First-principles data

Calculations on tetragonal Fr2ScF5 (P4/mmm) with HSE06 yield a calculated energy band gap of 7.77 eV. Calculations on monoclinic LiGa(SO4)2 (C2/m) with HSE06 yield a calculated energy band gap of 6.47 eV. Calculations on orthorhombic Zr3Zn5 (Amm2) with r2SCAN yield a calculated energy band gap of 0.00 eV. Calculations on trigonal TlScMo2O8 (P-3m1) with HSE06 yield a calculated energy band gap of 4.81 eV. With r2SCAN, we obtain for monoclinic Ca3IrZn3 (C2/m) a calculated energy band gap of 0.00 eV. Calculations on rhombohedral WO3 (R-3c) with HSE06 yield a calculated energy band gap of 2.15 eV. In the lab, WO3 (monoclinic, P21/c) shows a band gap of 2.8 eV. Calculations on hexagonal Sc2Ni3Si (P63/mmc) with r2SCAN yield a calculated energy band gap of 0.00 eV. With HSE06, we obtain for BiCuTeO6 (P2/c) a calculated energy band gap of 1.86 eV.